Calculated properties

Crystal	Space group	Case	Functional	Remark	Result
bixbyite indium sesquioxide	-	oxygen–oxygen defect pair (O$_\text{i}$–O$_\text{i}$), charge -2, C1 symmetry, local vibrational mode: the highest of 5, mainly a stretch of O-O	DFT-r2SCAN	its lab check passed, but had no case like this	¹⁶O → ¹⁸O isotope shift of the harmonic frequency (both defect O atoms substituted) -24.9 cm-1; isotopic shift in harmonic frequency on substituting ¹⁸O for ¹⁶O at a site 1.50 Å from the defect's O -24.8 cm-1
SiClI$_{2}$/HfSi(210) (Si termination, lattice parameters b < c < a)	-	-	rev-vdW-DF2	some starts fell apart, so it may be short-lived	Bader charge on the adsorbate (net) -0.73 e; change in work function due to adsorption of one adsorbate per 1.07 nm² 0.42 eV; ω$_{max}$ of the adsorbate (harmonic) 469 cm-1
aqueous oxidation of the Ge-H bond of GeH3-H by peracetic acid with HF	-	3 extra explicit H2O, preassociated etchant at 1 mol/L, concerted oxidation	ωB97M-V/SMD//B3LYP-D4	this method missed its lab check; B3LYP-D4 and ωB97M-V disagree, so the saddle may be misplaced; probably too high, as this functional overestimates saddles with a long O-O bond; ωB97M-V's barriers for Ge and SiGe are far above those from measured etch rates	maximum Gibbs energy rise from the reactants or any minimum to a later transition state at 25 °C 136.3 kJ mol⁻¹; log10(k$_{Eyring}$/s⁻¹) per bond at 25 °C with 1 mol/L pre-associated etchant -11.1
amorphous Si3N4 with 4.3 F and 4.3 NH per nm²	-	O atom (in O2; bonded to O, and to N of the surface) of reacted O2 (split into O (on N) and O (on Si)), coverage 0.86 per nm²	r2SCAN ΔSCF on r2SCAN+rVV10 geometries	not checked against measurements; one small patch, and a learned potential made the glass; the surface is metastable, as it has a lower form; other products may be lower	O 1s CLS in the initial-state approximation, relative to O bonded to 2 H in an isolated H$_{2}$O molecule 2.72 eV
Ge(110) terminated with one H per outermost Ge atom	-	etch step (*Ge)(*GeH)2GeH + F(g) → (*Ge)(*GeH)2Ge• + HF(g) (F• taking H), 1.36 nm² surface cell	r2SCAN+rVV10	-	ΔE$_{ZPE}$ for the reaction, from isolated reactants to isolated products 0.05 eV
clean Al(111)	-	ordered monolayer of the thiol C11H24S (R-SH → RS* + ½ H2, R = undecyl), surface density 4.84 molecules per nm², 1 in each cell	rev-vdW-DF2	this kind of calculation missed its lab check; such changes were mostly too negative; a thicker slab binds a little more weakly	work function change upon coating -0.92 eV
sphalerite (zinc(II) sulfide)	-	carbon incorporated on the zinc sublattice (C$_\text{Zn}$), using elemental reference phases for the atomic chemical potentials	r2SCAN with HSE06 band edges	not checked against measurements	formation energy (E$_{F}$ = E$_{g}$/2) 6.70 eV; q minimizing the formation energy E$_{f}$(q) at E$_{F}$ = E$_{g}$/2 above the VBM 1 e
Co(0001) with 7.1 Cl per nm² on its terrace	-	etch step *CoCl2 + *Cl → CoCl3(g) (the Co is an adatom, and takes Cl from the terrace), 0.84 nm² cell	rev-vdW-DF2//r2SCAN+rVV10	not checked against measurements	reaction barrier 0.22 eV
the gas-phase protolysis SiH2FN(CH3)2 + HF → SiHF2N(CH3)2 + H2	-	-	ωB97M-V//ωB97X-D3(BJ)	this method missed its lab check on activation energies	enthalpy of the singlet transition state relative to the separated reactants at 298 K 96.1 kJ mol⁻¹
Mn diffusion along the [1$\bar{2}$10] symmetric tilt boundary with a (10$\bar{1}$2) boundary plane in hcp Ru	-	-	DFT-PBEsol	the same calculation in r2SCAN missed its lab check	[1$\bar{2}$10] diffusion activation energy, migration plus any defect formation 3.82 eV; [10$\bar{1}$$\bar{1}$] diffusion activation energy, migration plus any defect formation 4.62 eV
wurtzite gallium(III) nitride	P6$_{3}$mc	beryllium–beryllium defect pair (Be$_\text{Ga}$–Be$_\text{i}$), charge +1, Cs symmetry, local vibrational mode: the 3rd highest of 10	RPBE at r2SCAN's lattice	may lie within the host's longitudinal optical band	wave number within the harmonic approximation 759 cm-1
alpha-aluminium oxide	R$\bar{3}$c	calcium–yttrium defect pair (Ca$_\text{Al}$–Y$_\text{Al}$), charge 0, spin 1/2, about C1 symmetry, nucleus: O with 4 Al at 1.85 to 1.99 Å, 2.54 Å from the atom with the most spin	DFT-HSE06	-	smallest-magnitude principal value of the ¹⁷O hyperfine tensor 1.80 MHz; principal component of A(¹⁷O) with the second-largest magnitude 1.85 MHz; ¹⁷O HFC principal value A$_{ii}$ (greatest in magnitude) -25.2 MHz; core spin-polarisation contribution to A$_{iso}$(¹⁷O) 7.30 MHz
α-cristobalite SiO$_{2}$(101) surface with 4.9 single silanol groups/nm²	-	reaction O-H* + Si3H8 → O-SiH2(SiH3)* + SiH4 (first ligand exchange), 1.63 nm² supercell	HSE06-D3(BJ)//r2SCAN+rVV10	not checked against measurements	energy change on reactant adsorption (adsorbed minus separated) -0.60 eV; energy of the separated products relative to the separated reactants -0.96 eV; E(separated products) − E(separated reactants) at the best site found -1.01 eV; ΔE$_{rxn}$ from separated reactants to products still adsorbed on the surface -1.25 eV; volatile by-product desorption energy 0.29 eV
hydroxylated m-HfO$_{2}$($\bar{1}$11) with 2.3 terminal OH, 2.3 bridging OH and 2.3 H$_{2}$O per nm²	-	Hf atom (bonded to 4 N, and to O of the surface) of intact adsorbed Hf(NMe2)4, adsorbed at an areal density of 0.76/nm²	r2SCAN ΔSCF on r2SCAN+rVV10 geometries	its lab check passed, but had no case like this; at best metastable, as a reacted form is lower; a bond of the surface opens; less sure for a transition metal in a compound	Hf 4f7/2 core-level shift with respect to the substrate line -0.65 eV; initial-state part of BE(Hf 4f7/2) − BE(substrate Hf 4f7/2) -0.62 eV; Hf 4f7/2 final-state shift vs. the substrate line -0.03 eV
clean Rh(111)	-	ordered monolayer of the phosphonic acid C8H19O3P (R-PO(OH)2 → RPO3H* + ½ H2, R = octyl), surface density 4.6 molecules per nm², 2 in each cell	rev-vdW-DF2	not checked against measurements	SAM formation energy per molecule vs the unfunctionalized surface and gas-phase precursor (negative if exothermic) -2.06 eV; ΔE$_{rxn}$ per unit area (vs uncoated surface + gas, negative if exothermic) -9.5 eV/nm²; WF of the uncoated surface 5.46 eV
Pca2₁ Hf$_{0.5}$Zr$_{0.5}$O$_{2}$	-	(101) film, -3% biaxial strain, Hf$_{16}$Zr$_{16}$O$_{64}$ SQS cell, homogeneous polarization switching with polar and spacer layers interchanged	DFT-PBEsol	not checked against measurements	switched charge density along c divided by two (P$_{s}$) 60.6 μC/cm2